Calculated properties

## Ni3PtGe4 (R3, no. 146)
LDA results
formation energy: -0.23 eV per atom